HfAu5 (space group P-62m); PBEsol; in-plane ρλ product 16.54 10⁻¹⁶ Ω m²; (ρλ)_c 8.618 10⁻¹⁶ Ω m²; Poisson's ratio (Voigt–Reuss–Hill average) 0.397; polycrystalline longitudinal sound velocity 3.484 km s⁻¹; polycrystalline shear wave velocity 1.441 km s⁻¹; Debye temperature (elastic) 187.3 K
BaAs2 (space group P2_1/m); PBEsol; E_f -0.80 eV/atom
ZnCd3STe3 (space group R3m); r2SCAN; density 5.481 g/cm^3; mean NN distance 2.660 Å; lattice parameter a 4.434 Å; c lattice constant 43.64 Å; average distance from the Zn site to its 4 nearest neighbors 2.678 Å
MgCoGe (space group P4/nmm), (001) plane strained biaxially by +0.75%; PBEsol+DMFT; largest screened d-shell local moment in the paramagnetic phase 0.176 Bohr magnetons; highest instantaneous on-site magnetic moment of the d electrons 1.373 Bohr magnetons; quasiparticle mass enhancement 1/Z 1.308
Ti2CrMn2Fe (space group C2/m); PBEsol+SOC (remark: doubtful); electronic density of states near the Fermi level (within about 0.2 eV) 0.932 states/eV per atom; maximum atom-resolved spin moment 1.423 Bohr magnetons; largest single-atom μ_orb (magnitude) 0.027 Bohr magnetons
Co4Mn3Fe (space group Im-3m); PBEsol; electronic density of states near the Fermi level (within about 0.2 eV) 0.747 states/eV per atom; DOS spin polarization near E_F 74.00 %; maximum atom-resolved spin moment 2.845 Bohr magnetons
LaAgN (space group P4/nmm); PET-MAD-S 1.6 (machine-learned potential); arithmetic mean of the Voigt and Reuss shear moduli 49.22 GPa; Hill-averaged Young's modulus 124.9 GPa; elastic stiffness constant C11 173.3 GPa; elastic stiffness constant C12 85.55 GPa; elastic stiffness constant C13 44.37 GPa; elastic stiffness constant C33 133.5 GPa
Sc2PdRh (space group P4/mmm); HSE06; elastic stiffness constant C13 105.0 GPa; elastic stiffness constant C33 186.3 GPa; elastic stiffness constant C44 52.93 GPa; Poisson's ratio (Voigt–Reuss–Hill average) 0.333; polycrystalline longitudinal sound velocity 5.247 km s⁻¹; polycrystalline shear wave velocity 2.625 km s⁻¹